First-principles data

freestanding HfO2 membrane with (101) faces and 6 cation layers, derived from the tetragonal P42/nmc polymorph, indexed on a 3.6 × 3.6 × 5.2 Å cell, with 2 H2O taken up on each face, doped with 2 La for Hf and 1 O vacancy per 45 Å² cell, dopants in the middle layers by one-shot HSE06 on r2SCAN+rVV10 orbitals and geometries (remark: not checked against measurements; the doped film is only metastable) → La solution energy with hexagonal La2O3 as reactant and monoclinic HfO2 as product -0.192 eV per La